{"compound": "rhombohedral Ag6 Ga8 In1", "space_group": "R-3", "system": "neutral V_{Ga} center (9-fold site), periodic cell with 30 atoms", "method": "BEEF-vdW", "density of electronic states g(E) within roughly 0.4 eV on either side of the Fermi level [states/eV per atom]": 0.316}
{"compound": "cubic Ir1 Ti1 V2", "space_group": "F-43m", "system": "(110) facet, 4.3 Å thick film", "method": "r2SCAN", "density of electronic states g(E) within roughly 0.2 eV on either side of the Fermi level [states/eV per atom]": 1.077}